Simulation summary

compound, symmetry, functional, polycrystalline transverse sound velocity [km/s], ΘD (elastic) [K]
IrPTe, Pmn21, SOGGA, 2.988, 373.0
Mg2ZnV2O8, C2/m, r2SCAN, 4.002, 597.7